SnCrO2 in R-3m, N-for-O substitution, 1 in 14; r2SCAN meta-GGA (remark: doubtful); total magnetization of the cell: 20.82 μ_B